DFT results

r2SCAN predicts that hafnium substituting for zirconium in ZrTiVN3 in P3m1, trigonal (1 in 4) (remark: doubtful: the cells may differ in a second way, such as a distortion that only some of them made, so their differences needn't come from the stated change) has a substitution energy of -0.21 eV.